{"compound": "the gas-phase reaction MoCl5(OH) → MoCl5 + OH", "method": "a collision-limit estimate on r²SCAN-D4//PBE0-D3(BJ)", "remark": "not checked against measurements", "log10 of an upper bound on the high-pressure rate constant in s⁻¹ (200 °C)": -6.5, "log10 of an upper bound on the high-pressure rate constant in s⁻¹ (300 °C)": -2.3, "log10 of an upper bound on the high-pressure rate constant in s⁻¹ (400 °C)": 0.6}
{"compound": "the gas-phase reaction IrF2 → IrF + F", "method": "a collision-limit estimate on PBE0-D3(BJ)", "remark": "not checked against measurements; spin-orbit coupling is treated only roughly", "log10 of an upper bound on the high-pressure rate constant in s⁻¹ (200 °C)": -36.9, "log10 of an upper bound on the high-pressure rate constant in s⁻¹ (300 °C)": -27.5, "log10 of an upper bound on the high-pressure rate constant in s⁻¹ (400 °C)": -21.0}
{"compound": "gas-phase reaction [Ti(OEt)4]2 → 2 Ti(OEt)4", "method": "a collision-limit estimate on ωB97M(2)//PBE0-D3(BJ)", "remark": "not checked against measurements", "log10 of an upper bound on the high-pressure rate constant in s⁻¹ (200 °C)": 8.8, "log10 of an upper bound on the high-pressure rate constant in s⁻¹ (300 °C)": 11.1, "log10 of an upper bound on the high-pressure rate constant in s⁻¹ (400 °C)": 12.6}
{"compound": "gas-phase reaction Sn(SH)4 → Sn(SH)3 + SH", "method": "a collision-limit estimate on ωB97M(2)//PBE0-D3(BJ)", "remark": "not checked against measurements", "log10 of an upper bound on the high-pressure rate constant in s⁻¹ (200 °C)": -13.8, "log10 of an upper bound on the high-pressure rate constant in s⁻¹ (300 °C)": -8.3, "log10 of an upper bound on the high-pressure rate constant in s⁻¹ (400 °C)": -4.4}
{"compound": "the gas-phase reaction GeCl2(thf) → GeCl2 + THF", "system": "thf: tetrahydrofuran", "method": "a collision-limit estimate on ωB97M(2)//PBE0-D3(BJ)", "remark": "not checked against measurements", "log10 of an upper bound on the high-pressure rate constant in s⁻¹ (200 °C)": 9.7, "log10 of an upper bound on the high-pressure rate constant in s⁻¹ (300 °C)": 11.2, "log10 of an upper bound on the high-pressure rate constant in s⁻¹ (400 °C)": 12.3}
{"compound": "gas-phase reaction Cu(acac)(SMe2) → Cu(acac) + Me2S", "system": "acac: acetylacetonato", "method": "a collision-limit estimate on r²SCAN-D4//PBE0-D3(BJ)", "remark": "not checked against measurements", "log10 of an upper bound on the high-pressure rate constant in s⁻¹ (200 °C)": 1.2, "log10 of an upper bound on the high-pressure rate constant in s⁻¹ (300 °C)": 4.1, "log10 of an upper bound on the high-pressure rate constant in s⁻¹ (400 °C)": 6.2}
{"compound": "gas-phase reaction ReCp(CO)2(CNMe) → ReCp(CO)2 + CNMe", "system": "CNMe: methyl isocyanide", "method": "a collision-limit estimate on PBE0-D3(BJ)", "remark": "not checked against measurements", "log10 of an upper bound on the high-pressure rate constant in s⁻¹ (200 °C)": -15.6, "log10 of an upper bound on the high-pressure rate constant in s⁻¹ (300 °C)": -9.7, "log10 of an upper bound on the high-pressure rate constant in s⁻¹ (400 °C)": -5.7}
{"compound": "gas-phase reaction GeMe3(NSi2H6) → GeMe3 + NSi2H6", "system": "NSi2H6: disilylamido", "method": "a collision-limit estimate on PBE0-D3(BJ)", "remark": "not checked against measurements", "log10 of an upper bound on the high-pressure rate constant in s⁻¹ (200 °C)": -23.6, "log10 of an upper bound on the high-pressure rate constant in s⁻¹ (300 °C)": -16.1, "log10 of an upper bound on the high-pressure rate constant in s⁻¹ (400 °C)": -10.8}
{"compound": "gas-phase reaction GaH3(NH2Me) → GaH3 + MeNH2", "method": "a collision-limit estimate on ωB97M(2)//PBE0-D3(BJ)", "remark": "not checked against measurements", "log10 of an upper bound on the high-pressure rate constant in s⁻¹ (200 °C)": 6.1, "log10 of an upper bound on the high-pressure rate constant in s⁻¹ (300 °C)": 8.0, "log10 of an upper bound on the high-pressure rate constant in s⁻¹ (400 °C)": 9.3}
{"compound": "the gas-phase reaction Co(dmamp)3 → Co(dmamp)2 + dmamp", "system": "dmamp: 1-dimethylamino-2-methyl-2-propoxo", "method": "a collision-limit estimate on ωB97M(2)//PBE0-D3(BJ)", "remark": "not checked against measurements; a ground state's spin is unsure", "log10 of an upper bound on the high-pressure rate constant in s⁻¹ (200 °C)": 7.2, "log10 of an upper bound on the high-pressure rate constant in s⁻¹ (300 °C)": 9.5, "log10 of an upper bound on the high-pressure rate constant in s⁻¹ (400 °C)": 11.1}
{"compound": "the gas-phase reaction Zn(NHtBu)2 → Zn(NHtBu) + NHtBu", "method": "a collision-limit estimate on r²SCAN-D4//PBE0-D3(BJ)", "remark": "not checked against measurements", "log10 of an upper bound on the high-pressure rate constant in s⁻¹ (200 °C)": -13.8, "log10 of an upper bound on the high-pressure rate constant in s⁻¹ (300 °C)": -7.8, "log10 of an upper bound on the high-pressure rate constant in s⁻¹ (400 °C)": -3.6}
{"compound": "gas-phase reaction [GaCl2I]2 → 2 GaCl2I", "method": "a collision-limit estimate on r²SCAN-D4//PBE0-D3(BJ)", "remark": "not checked against measurements", "log10 of an upper bound on the high-pressure rate constant in s⁻¹ (200 °C)": 9.0, "log10 of an upper bound on the high-pressure rate constant in s⁻¹ (300 °C)": 10.8, "log10 of an upper bound on the high-pressure rate constant in s⁻¹ (400 °C)": 12.1}
{"compound": "gas-phase reaction TiCpMe3 → TiCpMe2 + Me", "method": "a collision-limit estimate on CCSD(T)//PBE0-D3(BJ)", "remark": "not checked against measurements", "log10 of an upper bound on the high-pressure rate constant in s⁻¹ (200 °C)": -8.4, "log10 of an upper bound on the high-pressure rate constant in s⁻¹ (300 °C)": -3.8, "log10 of an upper bound on the high-pressure rate constant in s⁻¹ (400 °C)": -0.7}
{"compound": "gas-phase reaction SnH3(OH) → SnH3 + OH", "method": "a collision-limit estimate on ωB97M-V//PBE0-D3(BJ)", "remark": "not checked against measurements", "log10 of an upper bound on the high-pressure rate constant in s⁻¹ (200 °C)": -24.3, "log10 of an upper bound on the high-pressure rate constant in s⁻¹ (300 °C)": -17.1, "log10 of an upper bound on the high-pressure rate constant in s⁻¹ (400 °C)": -12.1}
{"compound": "gas-phase reaction Hf(MeCp)(OH)3 → Hf(MeCp)(OH)2 + OH", "method": "a collision-limit estimate on r²SCAN-D4//PBE0-D3(BJ)", "remark": "not checked against measurements", "log10 of an upper bound on the high-pressure rate constant in s⁻¹ (200 °C)": -37.6, "log10 of an upper bound on the high-pressure rate constant in s⁻¹ (300 °C)": -28.0, "log10 of an upper bound on the high-pressure rate constant in s⁻¹ (400 °C)": -21.2}
{"compound": "gas-phase reaction GeH3(NMe2) → GeH3 + NMe2", "method": "a collision-limit estimate on CCSD(T)//PBE0-D3(BJ)", "remark": "not checked against measurements", "log10 of an upper bound on the high-pressure rate constant in s⁻¹ (200 °C)": -14.6, "log10 of an upper bound on the high-pressure rate constant in s⁻¹ (300 °C)": -8.8, "log10 of an upper bound on the high-pressure rate constant in s⁻¹ (400 °C)": -4.8}
{"compound": "gas-phase reaction Rh(allyl)(CO)3 → Rh(allyl)(CO)2 + CO", "method": "a collision-limit estimate on CCSD(T)//PBE0-D3(BJ)", "remark": "not checked against measurements; at the collision or kT/h limit", "log10 of an upper bound on the high-pressure rate constant in s⁻¹ (200 °C)": 13.0, "log10 of an upper bound on the high-pressure rate constant in s⁻¹ (300 °C)": 13.1, "log10 of an upper bound on the high-pressure rate constant in s⁻¹ (400 °C)": 13.1}
{"compound": "the gas-phase reaction Ga(hmds)3 → Ga(hmds)2 + hmds", "system": "hmds: bis(trimethylsilyl)amido", "method": "a collision-limit estimate on ωB97M(2)//PBE0-D3(BJ)", "remark": "not checked against measurements", "log10 of an upper bound on the high-pressure rate constant in s⁻¹ (200 °C)": -19.6, "log10 of an upper bound on the high-pressure rate constant in s⁻¹ (300 °C)": -11.9, "log10 of an upper bound on the high-pressure rate constant in s⁻¹ (400 °C)": -6.6}
{"compound": "gas-phase reaction AlH3(NEtMe2) → AlH2(NEtMe2) + H", "method": "a collision-limit estimate on PBE0-D3(BJ)", "remark": "not checked against measurements", "log10 of an upper bound on the high-pressure rate constant in s⁻¹ (200 °C)": -21.6, "log10 of an upper bound on the high-pressure rate constant in s⁻¹ (300 °C)": -14.9, "log10 of an upper bound on the high-pressure rate constant in s⁻¹ (400 °C)": -10.2}
{"compound": "gas-phase reaction SnH2(NMe2)2 → SnH2(NMe2) + NMe2", "method": "a collision-limit estimate on ωB97M-V//PBE0-D3(BJ)", "remark": "not checked against measurements", "log10 of an upper bound on the high-pressure rate constant in s⁻¹ (200 °C)": -6.7, "log10 of an upper bound on the high-pressure rate constant in s⁻¹ (300 °C)": -2.1, "log10 of an upper bound on the high-pressure rate constant in s⁻¹ (400 °C)": 1.2}
{"compound": "the gas-phase reaction BCl2(NSi2H6) → BCl2 + NSi2H6", "system": "NSi2H6: disilylamido", "method": "a collision-limit estimate on r²SCAN-D4//PBE0-D3(BJ)", "remark": "not checked against measurements", "log10 of an upper bound on the high-pressure rate constant in s⁻¹ (200 °C)": -37.6, "log10 of an upper bound on the high-pressure rate constant in s⁻¹ (300 °C)": -27.5, "log10 of an upper bound on the high-pressure rate constant in s⁻¹ (400 °C)": -20.5}
{"compound": "the gas-phase reaction ZrCpH3 → ZrCpH2 + H", "method": "a collision-limit estimate on ωB97M-V//PBE0-D3(BJ)", "remark": "not checked against measurements", "log10 of an upper bound on the high-pressure rate constant in s⁻¹ (200 °C)": -17.5, "log10 of an upper bound on the high-pressure rate constant in s⁻¹ (300 °C)": -11.6, "log10 of an upper bound on the high-pressure rate constant in s⁻¹ (400 °C)": -7.4}
{"compound": "the gas-phase reaction InMe3(PMe3) → InMe3 + PMe3", "method": "a collision-limit estimate on ωB97M(2)//PBE0-D3(BJ)", "remark": "not checked against measurements", "log10 of an upper bound on the high-pressure rate constant in s⁻¹ (200 °C)": 10.3, "log10 of an upper bound on the high-pressure rate constant in s⁻¹ (300 °C)": 11.7, "log10 of an upper bound on the high-pressure rate constant in s⁻¹ (400 °C)": 12.6}
{"compound": "gas-phase reaction Hf(CH2SiMe3)Cl3 → HfCl3 + CH2SiMe3", "method": "a collision-limit estimate on PBE0-D3(BJ)", "remark": "not checked against measurements", "log10 of an upper bound on the high-pressure rate constant in s⁻¹ (200 °C)": -16.8, "log10 of an upper bound on the high-pressure rate constant in s⁻¹ (300 °C)": -10.4, "log10 of an upper bound on the high-pressure rate constant in s⁻¹ (400 °C)": -5.9}
{"compound": "the gas-phase reaction SiF3(NiPr2) → SiF3 + NiPr2", "method": "a collision-limit estimate on PBE0-D3(BJ)", "remark": "not checked against measurements", "log10 of an upper bound on the high-pressure rate constant in s⁻¹ (200 °C)": -26.2, "log10 of an upper bound on the high-pressure rate constant in s⁻¹ (300 °C)": -18.2, "log10 of an upper bound on the high-pressure rate constant in s⁻¹ (400 °C)": -12.5}
{"compound": "the gas-phase reaction BMe2(Me-amd) → BMe2 + Me-amd", "system": "Me-amd: N,N'-dimethylacetamidinato", "method": "a collision-limit estimate on ωB97M(2)//PBE0-D3(BJ)", "remark": "not checked against measurements", "log10 of an upper bound on the high-pressure rate constant in s⁻¹ (200 °C)": -35.6, "log10 of an upper bound on the high-pressure rate constant in s⁻¹ (300 °C)": -25.9, "log10 of an upper bound on the high-pressure rate constant in s⁻¹ (400 °C)": -19.0}
{"compound": "gas-phase reaction InBr3(NH3) → InBr3 + NH3", "method": "a collision-limit estimate on ωB97M-V//PBE0-D3(BJ)", "remark": "not checked against measurements", "log10 of an upper bound on the high-pressure rate constant in s⁻¹ (200 °C)": 4.6, "log10 of an upper bound on the high-pressure rate constant in s⁻¹ (300 °C)": 6.8, "log10 of an upper bound on the high-pressure rate constant in s⁻¹ (400 °C)": 8.3}
{"compound": "gas-phase reaction GeMe3(OSiH3) → GeMe3 + OSiH3", "method": "a collision-limit estimate on r²SCAN-D4//PBE0-D3(BJ)", "remark": "not checked against measurements", "log10 of an upper bound on the high-pressure rate constant in s⁻¹ (200 °C)": -30.7, "log10 of an upper bound on the high-pressure rate constant in s⁻¹ (300 °C)": -22.1, "log10 of an upper bound on the high-pressure rate constant in s⁻¹ (400 °C)": -16.0}
{"compound": "the gas-phase reaction Fe(C2H4)(CO)4 → Fe(C2H4)(CO)3 + CO", "method": "a collision-limit estimate on r²SCAN-D4//PBE0-D3(BJ)", "remark": "not checked against measurements; a ground state's spin is unsure", "log10 of an upper bound on the high-pressure rate constant in s⁻¹ (200 °C)": 1.1, "log10 of an upper bound on the high-pressure rate constant in s⁻¹ (300 °C)": 4.3, "log10 of an upper bound on the high-pressure rate constant in s⁻¹ (400 °C)": 6.6}
{"compound": "gas-phase reaction BiF → Bi + F", "method": "a collision-limit estimate on ωB97M(2)//PBE0-D3(BJ)", "remark": "not checked against measurements; spin-orbit coupling is treated only roughly", "log10 of an upper bound on the high-pressure rate constant in s⁻¹ (200 °C)": -26.1, "log10 of an upper bound on the high-pressure rate constant in s⁻¹ (300 °C)": -18.9, "log10 of an upper bound on the high-pressure rate constant in s⁻¹ (400 °C)": -13.8}
{"compound": "the gas-phase reaction CrCp(CO)2(NO) → CrCp(CO)(NO) + CO", "method": "a collision-limit estimate on ωB97M-V//PBE0-D3(BJ)", "remark": "not checked against measurements; unsure, as CCSD(T) disagrees; spin-contaminated; a ground state's spin is unsure", "log10 of an upper bound on the high-pressure rate constant in s⁻¹ (200 °C)": 6.4, "log10 of an upper bound on the high-pressure rate constant in s⁻¹ (300 °C)": 8.6, "log10 of an upper bound on the high-pressure rate constant in s⁻¹ (400 °C)": 10.1}
{"compound": "gas-phase reaction [InH2(NMe2)]2 → 2 InH2(NMe2)", "method": "a collision-limit estimate on ωB97M-V//PBE0-D3(BJ)", "remark": "not checked against measurements", "log10 of an upper bound on the high-pressure rate constant in s⁻¹ (200 °C)": -2.6, "log10 of an upper bound on the high-pressure rate constant in s⁻¹ (300 °C)": 1.2, "log10 of an upper bound on the high-pressure rate constant in s⁻¹ (400 °C)": 3.9}